Computed values

Formula, System, Functional, Remark, Gain of s electrons in the atom's sphere (relative to the same atom without the defect)
amorphous Ga-Zn-O with Ga:Zn = 2:1, "Ga atom (with a share of the trapped electrons; neighbours O at 1.83, 1.86 and 1.91 Å; nearest metal Zn at 2.49 Å; 1.57 Å from the defect) at an O vacancy (charge 0; the missing O was bonded to 2 Ga and 1 Zn; nearest metals Ga at 1.5 Å, Ga at 1.6 Å, Zn at 1.6 Å, Zn at 3.7 Å and Ga at 3.8 Å)", DFT (r2SCAN), a learned potential made the glass, 0.06